Simulation summary

At the ωB97M-V//ωB97X-D3(BJ) level, the gas-phase dissociation SiH(OMe)3 → Si(OMe)3 + H (remark: not checked against measurements) shows a BDE at 0 K of 4.17 eV. At the B2GP-PLYP-D3(BJ)//ωB97X-D3(BJ) level, the gas-phase dissociation ZnBrI → ZnBr + I (remark: not checked against measurements) shows a BDE at 0 K of 3.19 eV. At the r2SCAN-D4//ωB97X-D3(BJ) level, the gas-phase dissociation FeI2(CO)4 → FeI2(CO)3 + CO (remark: not checked against measurements; a ground state's spin is unsure) shows a BDE at 0 K of 1.54 eV. According to PBE0-D3(BJ)//ωB97X-D3(BJ), the vapor-phase elimination of atomic O from HfO2 to give HfO (remark: not checked against measurements) has a BDE at 0 K of 5.44 eV.